Calculated properties

ωB97X-D3(BJ) run on Al(CH3)2Cl + Si2H6 → Al(SiH3)(CH3)Cl + SiH3CH3 silylation transition state in the gas phase, reaction path with spin multiplicity 1 finished: Al···C separation in the bond undergoing cleavage = 2.08 Å, MBO of the breaking Al–C bond = 0.60, interatomic distance of the Si–Si bond undergoing cleavage = 2.65 Å, Mayer bond order of the scissile Si–Si bond = 0.55, r_Al–Si (forming bond) = 2.50 Å, Mayer bond order (MBO) of the Al–Si bond being formed = 0.48
ωB97X-D3(BJ) run on the reactant complex of the gas-phase ligand exchange WH2Cp2 + Al(CH3)3 → WH2(CH3)Cp + Al(CH3)2Cp, singlet finished: separation of the aluminum and carbon atoms between which the reaction forms a bond = 2.96 Å, Mayer bond order (MBO) of the Al–C bond created during the reaction = 0.00
ωB97X-D3(BJ) run on the product complex of the gas-phase ligand exchange ScCp3 + AlH3 → ScHCp2 + AlH2Cp, singlet finished: separation of the aluminum and carbon atoms between which the reaction forms a bond = 2.07 Å, Mayer bond order (MBO) of the Al–C bond created during the reaction = 1.49
ωB97X-D3(BJ) run on the transition state of the gas-phase ligand exchange Pt(CH2CHCH2)2 + AlCl3 → Pt(CH2CHCH2)Cl + Al(CH2CHCH2)Cl2, singlet path, step 1 of 2 finished: separation of the aluminum and carbon atoms between which the reaction forms a bond = 2.07 Å, Mayer bond order (MBO) of the Al–C bond created during the reaction = 0.74
ωB97X-D3(BJ) run on transition structure of the gas-phase Al(CH3)3 + Si(NH2)(OSiH3)3 → Al(NHSi(OSiH3)3)(CH3)2 + CH4 reaction, singlet path; second reactant: a molecular model of an amino group on oxide; surface modeled: silicon oxynitride finished: Al···C separation in the bond undergoing cleavage = 2.14 Å, MBO of the breaking Al–C bond = 0.67, H···N separation in the bond undergoing cleavage = 1.29 Å, MBO of the breaking H–N bond = 0.38, r_Al–N (forming bond) = 1.96 Å, Mayer bond order (MBO) of the Al–N bond being formed = 0.59
ωB97X-D3(BJ) run on the product complex of the gas-phase ligand exchange Al(CH3CH(CH3)O)(CH3)2 + AlH3 → AlH(CH3CH(CH3)O)(CH3) + AlH2(CH3), singlet finished: d(Al–C) for the bond broken by the reaction = 4.04 Å, Al-C MBO (bond broken on reaction) = 0.00, d(Al–H) for the bond broken by the reaction = 3.66 Å, Al-H MBO (bond broken on reaction) = 0.00, separation of the aluminum and hydrogen atoms between which the reaction forms a bond = 1.59 Å, Mayer bond order (MBO) of the Al–H bond created during the reaction = 0.97
ωB97X-D3(BJ) run on intermediate complex in the ligand exchange Pt(CH2CHCH2)2 + AlCl3 → Pt(CH2CHCH2)Cl + Al(CH2CHCH2)Cl2 in the gas phase, singlet, both breaking and forming bonds present finished: separation of the aluminum and carbon atoms between which the reaction forms a bond = 1.98 Å, Mayer bond order (MBO) of the Al–C bond created during the reaction = 0.96
PBE0-D3(BJ) run on gaseous Al(CH3)3 finished: Al–C distance, centre to ligand = 1.957 Å, q(Al) from IAO population analysis, central atom = 1.19 e, q(Al) from Bader analysis, central atom = 2.30 e
ωB97X-D3(BJ) run on ZnH(C2H5)···AlH2(C2H5) product complex formed by gas-phase ligand exchange between Zn(C2H5)2 and AlH3, spin-zero state finished: separation of the aluminum and carbon atoms between which the reaction forms a bond = 1.96 Å, Mayer bond order (MBO) of the Al–C bond created during the reaction = 1.04
ωB97X-D3(BJ) run on gaseous Al(tBu)3⁻, doublet, anion of: tris(tert-butyl)aluminium finished: Al–C interatomic distance (central atom to ligand) = 2.066 Å, C–Al–C angle = 112 °
ωB97X-D3(BJ) run on the reactant complex of the gas-phase ligand exchange Rh(CH2CHCH2)(CO)2 + AlCl3 → RhCl(CO)2 + Al(CH2CHCH2)Cl2, singlet finished: separation of the aluminum and carbon atoms between which the reaction forms a bond = 3.24 Å, Mayer bond order (MBO) of the Al–C bond created during the reaction = 0.00
ωB97X-D3(BJ) run on an intermediate of the gas-phase ligand exchange Al(C2H5)3 + AlH3 → AlH(C2H5)2 + AlH2(C2H5), singlet, with both the old and the new bonds finished: separation of the aluminum and carbon atoms between which the reaction forms a bond = 2.12 Å, Mayer bond order (MBO) of the Al–C bond created during the reaction = 0.59
ωB97X-D3(BJ) run on intermediate of the gas-phase ligand exchange Mo(CH2CHCH2)Cp(CO)2 + AlCl3 → Mo(CH2CHCH2)Cl(CO)2 + AlCpCl2, singlet, both breaking and forming bonds present finished: separation of the aluminum and carbon atoms between which the reaction forms a bond = 1.99 Å, Mayer bond order (MBO) of the Al–C bond created during the reaction = 1.04
ωB97X-D3(BJ) run on transition state of the gas-phase ligand exchange Pt(MeCp)(CH3)3 + AlCl3 → Pt(MeCp)(CH3)2Cl + Al(CH3)Cl2, reaction path with spin multiplicity 1 finished: r_Al–C (forming bond) = 1.98 Å, Mayer bond order (MBO) of the Al–C bond being formed = 0.93
ωB97X-D3(BJ) run on gas-phase TS for protolytic formation of Al(CH3O)(CH3)2 from Al(CH3)3 and CH3OH with release of CH4, reaction path with spin multiplicity 1 finished: Al···C separation in the bond undergoing cleavage = 2.14 Å, MBO of the breaking Al–C bond = 0.66, H···O separation in the bond undergoing cleavage = 1.18 Å, MBO of the breaking H–O bond = 0.49, r_Al–O (forming bond) = 1.89 Å, Mayer bond order (MBO) of the Al–O bond being formed = 0.59
ωB97X-D3(BJ) run on gaseous AlMe2(NH3)⁺, singlet, cation of: amminedimethylaluminium finished: Al–C interatomic distance (central atom to ligand) = 1.916 Å, Al–N separation = 2.014 Å, C–Al–C angle = 143 °, carbon–aluminum–nitrogen angle = 108 °
ωB97X-D3(BJ) run on product adduct of AlH(CH3)2 and Si(CH3)(OSiH3)3 resulting from the gas-phase reaction between Al(CH3)3 and SiH(OSiH3)3, singlet; second reactant: a molecular model of a hydride; surface modeled: silica finished: d(Al–C) for the bond broken by the reaction = 3.75 Å, Al-C MBO (bond broken on reaction) = 0.00, d(Si–H) for the bond broken by the reaction = 2.83 Å, Si-H MBO (bond broken on reaction) = 0.07, separation of the aluminum and hydrogen atoms between which the reaction forms a bond = 1.61 Å, Mayer bond order (MBO) of the Al–H bond created during the reaction = 0.82
ωB97X-D3(BJ) run on gaseous AlMe2(NH3)⁻, singlet, anion of: amminedimethylaluminium finished: Al–C interatomic distance (central atom to ligand) = 2.043 Å, Al–N separation = 2.155 Å, C–Al–C angle = 101 °, smallest C–Al–N bond angle = 91 °, θ_max(C–Al–N) = 92 °
ωB97X-D3(BJ) run on Al(CH3)ClI···Al(CH3)I2 product complex formed by gas-phase ligand exchange between Al(CH3)2Cl and AlI3, spin-zero state finished: separation of the aluminum and carbon atoms between which the reaction forms a bond = 1.93 Å, Mayer bond order (MBO) of the Al–C bond created during the reaction = 1.17
ωB97X-D3(BJ) run on gaseous AlEt3, name: triethylaluminium finished: Al–C interatomic distance (central atom to ligand) = 1.961 Å, C–Al–C angle = 120 °
ωB97X-D3(BJ) run on insertion channel of the gas-phase SiH2 + Al(CH3)2Cl reaction leading to Al(SiH2CH3)(CH3)Cl finished: product Al-C distance for the bond that was broken = 3.58 Å, Al–C Mayer bond order in the product (broken bond) = 0.00, Al–Si internuclear separation for the product's new bond = 2.43 Å, MBO(Al–Si) for the new bond in the product = 0.93, Si–C internuclear separation for the product's new bond = 1.88 Å, MBO(Si–C) for the new bond in the product = 1.11
ωB97X-D3(BJ) run on saddle point for the gas-phase Co(CH2CHCH2)(CO)3 + AlH3 → CoH(CO)3 + AlH2(CH2CHCH2) ligand-exchange reaction, reaction path with spin multiplicity 1 finished: r_Al–C (forming bond) = 2.43 Å, Mayer bond order (MBO) of the Al–C bond being formed = 0.31
ωB97X-D3(BJ) run on silyl-transfer reaction AlH(CH3)2 + SiH2Cl2 → AlH(SiHCl2)(CH3) + CH4 in the gas phase finished: bond length r(Al–C) (reactant 1, reacting bond) = 1.95 Å, Al–C Mayer bond order in the first reactant (reacting bond) = 1.06, q_Hirshfeld(Al) in the first reactant = 0.55 e, R_H–Si (reacting bond in reactant 2) = 1.47 Å, Mayer bond order in reactant 2 of the H–Si bond involved in the reaction = 0.94
ωB97X-D3(BJ) run on gas-phase ligand-exchange reaction Al(C2H5)3 + Si2H6 → AlH(C2H5)2 + CH3CH2SiH2SiH3 finished: bond length r(Al–C) (reactant 1, reacting bond) = 1.96 Å, Al–C Mayer bond order in the first reactant (reacting bond) = 1.03, q_Hirshfeld(Al) in the first reactant = 0.57 e, R_Si–H (reacting bond in reactant 2) = 1.49 Å, Mayer bond order in reactant 2 of the Si–H bond involved in the reaction = 0.95, Si Hirshfeld charge (reaction site, second reactant) = 0.2 e